Simulation summary

When Mn on Hf's site in monoclinic HfO2 (space group P21/c) (charge -2, spin 5/2, about C1 symmetry, nucleus: O with 3 Hf at 2.08 to 2.20 Å and 1 Mn at 2.34 Å, 2.34 Å from the atom with the most spin) is calculated with DD-PBE0 on HSE06 geometries, the a_iso(¹⁷O) is -5.60 MHz, the anisotropic ¹⁷O hyperfine coupling constant b (A∥ = a + 2b) is -1.16 MHz, the ¹⁷O quadrupole coupling constant is 0.55 MHz and the N↑ − N↓ in the atom's Voronoi cell is 0.037 electrons.

We ran DD-PBE0 on HSE06 geometries on interstitial Cu complexed with substitutional N on the O site in α-quartz silicon(IV) oxide (charge +2, spin 1, about C1 symmetry, nucleus: O with 2 Si at 1.59 to 1.63 Å, 2.61 Å from the atom with the most spin) and found that its a_iso(¹⁷O) is -7.45 MHz, its anisotropic ¹⁷O hyperfine coupling constant b (A∥ = a + 2b) is -3.18 MHz, its ¹⁷O quadrupole coupling constant is -5.16 MHz and its N↑ − N↓ in the atom's Voronoi cell is 0.033 electrons.

When an O vacancy complexed with an Al vacancy in θ-aluminium oxide (charge +1, spin 1, on the Al site with 4 O at a mean 1.77 Å and the O site with 3 Al at a mean 1.83 Å, about C1 symmetry, nucleus: O with 3 Al at 1.79 to 1.93 Å, 3.07 Å from the atom with the most spin) is calculated with DD-PBE0 on HSE06 geometries, the a_iso(¹⁷O) is -28.5 MHz, the anisotropic ¹⁷O hyperfine coupling constant b (A∥ = a + 2b) is -41.5 MHz, the ¹⁷O quadrupole coupling constant is -7.24 MHz and the N↑ − N↓ in the atom's Voronoi cell is 0.504 electrons.